First-principles data

In5P2AsN2 (Cm) was studied in GGA-PBEsol, where its E_form equals -0.01 eV per atom. NiAuCu2In2 (P-6m2) was studied in GGA-PBE, where its E_form equals 0.03 eV per atom. ordered Mg0.2Cd0.8O (R-3m) was studied in GGA-PBEsol, where its E_form equals -1.46 eV per atom. NbWCO (Pmma) was studied in SCAN (remark: doubtful: it includes the strain energy of another functional's geometry), where its E_form equals -0.65 eV per atom. Ag3Cu3Sn2 (Pmm2) was studied in AM05, where its E_form equals 0.06 eV per atom. Within GGA-PBE, PtAgGa4 (P4/mmm) is found to have an E_form of -0.11 eV per atom. LaBiAl2O6 (P42/mcm) was studied in r2SCAN+D3(BJ), where its E_form equals -2.98 eV per atom. Within LDA, TiPtS4 (P2/m) (remark: doubtful: it includes the strain energy of another functional's geometry) is found to have an E_form of -0.90 eV per atom. Within LDA, LuNbO4 (Cmmm) (remark: doubtful: it includes the strain energy of another functional's geometry) is found to have an E_form of -3.38 eV per atom. Ir2N (P63/mmc) was studied in PET-MAD-S 1.6 (machine-learned potential), where its E_form equals 1.01 eV per atom. Within PET-OMAD-S+D3(BJ) (machine-learned potential), AsGa2AlN4 (Pm) is found to have an E_form of -0.43 eV per atom. BC2P (P2221) was studied in PW91, where its E_form equals 0.17 eV per atom. ScTaO4 (C2/c) was studied in MACE-MPA-0 (machine-learned potential), where its E_form equals -3.30 eV per atom. Within r2SCAN+rVV10, Y2Bi2PCl (P3m1) is found to have an E_form of -0.87 eV per atom. Within LDA, CaLa2FeO6 (R-3) (remark: doubtful: it includes the strain energy of another functional's geometry) is found to have an E_form of -3.07 eV per atom. Within SCAN, RuTl3 (P42/mnm) (remark: doubtful: it includes the strain energy of another functional's geometry) is found to have an E_form of 0.17 eV per atom. HfTa3Si4 (Pmmn) was studied in PET-OMAD-S (machine-learned potential), where its E_form equals -0.36 eV per atom. Within MACE-MPA-0 (machine-learned potential), Sr2RuTiO6 (P4/mmm) is found to have an E_form of -2.60 eV per atom. Sr2SbNbO6 (Pmm2) was studied in MACE-MPA-0 (machine-learned potential), where its E_form equals -2.48 eV per atom. Within r²SCAN, Pd8GeSi7 (Pm) (remark: doubtful: it includes the strain energy of another functional's geometry) is found to have an E_form of -0.50 eV per atom. Ba2Mn3As2O2 (I4/mmm) was studied in r²SCAN (remark: not the ground state; doubtful: it includes the strain energy of another functional's geometry), where its E_form equals -1.42 eV per atom. In experiments on MoSi2 (I4/mmm), the formation enthalpy is -131.9 kJ/mol (298 K). hexagonal MoSi2 was studied in LDA, where its E_form equals -0.50 eV per atom. Within LDA, RuNbS4 (P-6m2) is found to have an E_form of -0.85 eV per atom. Within GGA-PBEsol, Ti2HfMoSi4 (Pmm2) is found to have an E_form of -0.46 eV per atom. AlB6N4P3 (Cm) was studied in GGA-PBEsol, where its E_form equals -0.52 eV per atom. FeCoNi2 (F-43m) was studied in GGA-PBE, where its E_form equals 0.03 eV per atom. Within SevenNet-l3i5 (machine-learned potential), a freestanding sheet of SnTe is found to have an E_form of -0.22 eV per atom. Within revTPSS, MoSiC2 (P3m1) (remark: doubtful: it includes the strain energy of another functional's geometry) is found to have an E_form of 0.17 eV per atom. ordered Sn0.5Ge0.5O2 (R-3m) was studied in GGA-PBEsol, where its E_form equals -1.41 eV per atom. Within PET-OMat-S (machine-learned potential), AuNiS2 (R-3m) is found to have an E_form of -0.24 eV per atom. In the lab, Co2Al9 (P21/c) shows a formation enthalpy of -79.2 kcal/mol (298 K). Within SevenNet-0 (machine-learned potential), Co2Al9 (P21/c) is found to have an E_form of -0.36 eV per atom. Within GGA-PBE, Pb2CGe (Cm) is found to have an E_form of 0.88 eV per atom.